Calculated properties

With r2SCAN with independent particles and HSE06's gap, at 589 nm, we obtain for calcium sulfate (CaSO4) (Fmm2, no. 42) (gap: HSE06, wavelength: 589, thickness: 500) an index of refraction at 589 nm of 1.64 and a birefringence at 589 nm of 0.041. As measured, CaSO4 (anhydrite, Cmcm) has a refractive index of 1.575 (at 589 nm, single listed index) and a size of the birefringence of 0.044 (single crystal, average value for the natural mineral).

With r2SCAN, we obtain for KPtF5 (potassium platinum fluoride) (C2/m, no. 12) (without spin polarization) a mean atomic volume of 16 Å3/atom.

Calculations on LaFe2Co3 intermetallic (P6/mmm, no. 191) with PBE yield a ρ_calc of 7.92 g/cm3, a signed distance to the hull of all other phases (positive above) of 33 meV/atom, an atomization energy per atom of 4.90 eV/atom and a DOS at EF of 0.69 per eV per atom.

Calculations on Ta5WTe2 (tantalum tungsten telluride) (P4mm, no. 99) (compare: mixture) with LDA yield a band gap calculated within the local density approximation of 0.00 eV.